| compound | system | functional | remark | E_top − E_top(clean surface) for the proposed reaction path, both vs. gas phase [eV] |
|---|---|---|---|---|
| reaction Ir(cod)(Cp)* → Ir(Cp)* + cod* on Ir(211) precovered with 7.7 CO per nm² | 1.82 nm² cell, cod: 1,5-cyclooctadiene | optB88-vdW//rev-vdW-DF2 | the same calculation in rev-vdW-DF2 missed its lab check on clean surfaces' barriers; the barrier may be too high, as the path starts above the reactants' lowest state; the clean surface was searched harder than the layer; no saddle was found on the path; it binds differently on the clean surface; the clean surface's value is doubtful | 3.28 |